Rh3Te2 deposited on AlN (10-10); r²SCAN; interfacial energy: 2.08 J/m^2
P2_13 FeSi (100)/P-3m1 Er2O2Se (0001); r2SCAN+rVV10; W_sep: 1.63 J/m^2; shortest nearest-neighbour distance across the interface: 1.81 angstrom; dipole-induced potential shift at the interface: 1.17 eV
Ta (110) contact to ML PdSe2; r2SCAN+rVV10 with HSE06 band edges (remark: the sheet didn't stay whole; this method failed a lab check: a barrier's change between two contacts, against spectra); n-type Schottky barrier height: 1.051 eV; p-type Schottky barrier height: 1.194 eV
Pt2Sn3 deposited on Ge (110); r2SCAN with HSE06 band edges (remark: this method failed its lab check); n-type Schottky barrier height: 0.66 eV; p-type Schottky barrier height: 0.00 eV
Cmcm ScGe(010) on R-3m RbNdS2(10-14); r2SCAN+rVV10; shortest nearest-neighbour distance across the interface: 2.64 angstrom; dipole-induced potential shift at the interface: 0.51 eV
amorphous SiO2/largely crystalline HfO2 with an oxide layer of 75% Ge and 25% Ca; r²SCAN (remark: a learned potential made the glass); Vth change: -0.260 V; change in thickness on adding the layer: 2.516 angstrom; formation energy per cation from the crystalline oxide: -0.003 eV
Pnnm InS (101)/P4_2/nmc HfO2 (101); r2SCAN+rVV10; W_sep: 0.90 J/m^2; shortest nearest-neighbour distance across the interface: 2.26 angstrom; dipole-induced potential shift at the interface: 0.11 eV
Cmcm NiB (010)/R-3c LaAlO3 (11-20); r2SCAN+rVV10 (remark: this method failed a lab check: work of separation); W_sep: 1.04 J/m^2
1L-PtTeSe/1L-HfSeS; HSE06 with r2SCAN's spin-orbit shift; calculated bandgap of HfSeS: 1.411 eV; calculated bandgap of PtTeSe: 1.131 eV
P-62m Pd2Si (0001)/P6_3/mmc MoS2 (0001); r2SCAN+rVV10; shortest nearest-neighbour distance across the interface: 2.37 angstrom; dipole-induced potential shift at the interface: -0.11 eV
Pd on CdS(0001); r2SCAN with HSE06 band edges (remark: this method failed a lab check: a barrier's change between two contacts on one III–V crystal; this method failed a lab check: a barrier's change between two nitrides or other such compounds on Si or Ge); n-type Schottky barrier height: 0.30 eV; p-type Schottky barrier height: 1.86 eV; vs expt.: Pd on CdS: Schottky barrier for electrons = 0.62 eV (300 K, n-type, chemically prepared surface, photoelectric)
monolayer PbI2 on TaSe2; r2SCAN+rVV10; unrelaxed work of separation W_sep: 0.205 J/m^2; interfacial separation d_int: 3.532 angstrom; contact work function: 5.607 eV; E_vac(with sheet) − E_vac(without sheet): -0.139 eV
Ru on α-Ga2O3(11-20); r²SCAN; interfacial energy: 3.04 J/m^2
Zr5Si3 on Si(110), with segregated Al; r2SCAN with HSE06 band edges (remark: this method failed its lab check); n-type Schottky barrier height: 0.61 eV; p-type Schottky barrier height: 0.51 eV
1L-PtS2/1L-PtSe2; r2SCAN+rVV10 with HSE06 band edges (remark: this method failed a lab check: barrier for holes); barrier height for holes going from PtSe2 to PtS2: 0.989 eV
Pa-3 SrN2O6 (100)/Pnma CaH2 (100); r2SCAN+rVV10; W_sep: 0.49 J/m^2; shortest nearest-neighbour distance across the interface: 2.38 angstrom; dipole-induced potential shift at the interface: 0.11 eV